Simulation summary

GGA-PBE predicts that Al2PAs in R3m (on the lattice of Ga2PAs) has a Hill shear modulus of 43.20 GPa, an E_Hill of 108.3 GPa, an elastic stiffness coefficient c11 of 138.7 GPa, an elastic stiffness coefficient c12 of 44.70 GPa and an elastic stiffness coefficient c13 of 36.09 GPa.
GGA-PBEsol gives Fe5Pt3Ni2 in P4/mmm (+1.5% uniaxial strain along [100]) a length of lattice vector c of 17.90 Å, a ρ of 12.94 g/cm³, a mean nearest-neighbour distance of 2.550 Å, a minimum distance from Ni to its nearest neighbors of 2.493 Å, a longest Ni–neighbour distance in the first coordination sphere of 2.671 Å and a mean lateral strain ε_lat of -0.397 %.
PBE+D3(BJ) predicts that trigonal WSTe in P-3m1 (ε_biax = -0.75% in the (0001) plane) has a strain along the (0001) plane normal of 0.284 %.
r²SCAN gives monoclinic Hf2Zr2Se5Te3 in Pm a calculated E_g of 0.00 eV.